Measurements on AlAs (F-43m) find an electron affinity of 3.5 eV (300 K). rSCAN gives the (10-10) wurtzite aluminum arsenide surface (space group P63mc) (t_film = 7.0 Å) a conduction band minimum below the vacuum level of 3.78 eV.

B3LYP gives the (110) Mg3Zn2O5 surface (space group I4/mmm) (t_film = 8.5 Å) a conduction band minimum below the vacuum level of 1.89 eV.

PBE predicts that the (100) surface of ScB2N3 (space group C2/m) (10.6 Å film) has a conduction band minimum below the vacuum level of 4.21 eV.

PBEsol predicts that the (100) WIrO4 surface (space group P-421m) (t_film = 9.2 Å) has a conduction band minimum below the vacuum level of 5.13 eV.

PBEsol predicts that the (110) cristobalite-like germanium diselenide surface (space group I-42d) (t_film = 10.2 Å) has a conduction band minimum below the vacuum level of 4.68 eV.

LDA predicts that the (001) CsSbO2 surface (space group C2/c) (t_film = 9.4 Å) has a conduction band minimum below the vacuum level of 2.30 eV.

As measured, SnO2 (P42/mnm) has an electron affinity of 4.8 eV. revPBE predicts that the (100) tetragonal rutile stannic oxide surface (t_film = 7.2 Å) has a conduction band minimum below the vacuum level of 6.11 eV.

HSE06@PBE gives the (11-20) surface of MgSnSSe (space group R3m) (5.9 Å film) a conduction band minimum below the vacuum level of 2.94 eV.

PBEsol predicts that a V_Te^{×} center in a sheet of WSeTe (36 atoms/cell) (remark: doubtful) has a conduction band minimum below the vacuum level of 4.21 eV.

rev-vdW-DF2 gives the (001) SiGe surface (space group Pnma) (6.8-Å-thick slab passivated with hydrogen) a conduction band minimum below the vacuum level of 3.73 eV.

PBE gives the (11-20) surface of Al2AsSb (space group P3m1) (4.2 Å film) a conduction band minimum below the vacuum level of 3.84 eV.

r2SCAN gives the (11-20) NaMoO2 surface (space group R-3m) (t_film = 5.6 Å) a conduction band minimum below the vacuum level of 1.96 eV.

HSE06@PBE predicts that a sheet of WSSe (space group R3m) (3 layers) (remark: doubtful) has a conduction band minimum below the vacuum level of 4.81 eV.

LDA predicts that the (001) surface of magnesium acetylide (MgC2) (space group I4/mmm) (t_film = 14.1 Å) has a conduction band minimum below the vacuum level of 5.00 eV.

optB86b-vdW gives a free-standing 2D crystal of portlandite CaH2O2 (layer number N = 1) a conduction band minimum below the vacuum level of 1.61 eV.

PBEsol gives the (110) LaSO surface (space group Cmce) (t_film = 5.4 Å) a conduction band minimum below the vacuum level of 1.88 eV.

PBEsol predicts that the (100) Mg6SiSnGe surface (space group Imm2) (t_film = 4.6 Å) has a conduction band minimum below the vacuum level of 3.40 eV.

r2SCAN predicts that the (11-20) surface of Ga2AlPAs2 (space group P3m1) (4.0 Å film) has a conduction band minimum below the vacuum level of 3.62 eV.

HSE06 predicts that the (0001) alpha-quartz germanium oxide surface (space group P3121) (t_film = 9.4 Å) has a conduction band minimum below the vacuum level of 4.64 eV.

rev-vdW-DF2 gives a sheet of In2ClBr (space group Amm2) (2 layers) (remark: doubtful) a conduction band minimum below the vacuum level of 3.19 eV.

HSE06 gives the (100) surface of Ga3Al2AsSb4 (space group Imm2) (6.4 Å film) a conduction band minimum below the vacuum level of 4.56 eV.

HSE06 gives the (11-20) PbSnSTe surface (space group R3m) (t_film = 6.5 Å) a conduction band minimum below the vacuum level of 3.89 eV.

r2SCAN gives a sheet of AlGa3N4 a conduction band minimum below the vacuum level of 2.53 eV.

PBE gives the (010) CdHgZnTe3 surface (space group Imm2) (t_film = 4.6 Å) a conduction band minimum below the vacuum level of 3.70 eV.

HSE06@PBE predicts that the (11-20) surface of Cd3SeTe2 (space group P3m1) (9.2 Å film) has a conduction band minimum below the vacuum level of 3.95 eV.

LDA gives a sheet of Ge2SSe a conduction band minimum below the vacuum level of 3.60 eV.

HSE06@PBE gives a free-standing 2D crystal of 1T-SnSSe (layer number N = 1) (remark: doubtful) a conduction band minimum below the vacuum level of 4.83 eV.

Experiment gives CuInS2 (chalcopyrite, I-42d) an electron affinity of 4.04 eV. PBEsol predicts that the (110) surface of roquesite (copper indium sulfide) (t_film = 3.9 Å) has a conduction band minimum below the vacuum level of 4.02 eV.

PBE gives the (11-20) InAlPAs surface (space group R3m) (t_film = 10.3 Å) a conduction band minimum below the vacuum level of 4.24 eV.

HSE06@PBE predicts that a free-standing 2D crystal of BiSb3Se4Te2 (space group Pm) (layer number N = 1) has a conduction band minimum below the vacuum level of 4.43 eV.

PBE gives the (010) surface of Al6As3SbP2 (space group Cm) (18.1 Å film) a conduction band minimum below the vacuum level of 4.27 eV.

HSE06 gives a free-standing 2D crystal of molybdenum(IV) sulfide (MoS2) a conduction band minimum below the vacuum level of 4.16 eV.